Computed values

formula & space group & functional & shear modulus [GPa] & Young's modulus [GPa] \\
\hline
La$_{3}$AlSi$_{2}$ & Pnma, no. 62 & r2SCAN+rVV10 & 35 & 87 \\
indium oxybromide & Pmmn, no. 59 & r2SCAN+rVV10 & 23 & 56 \\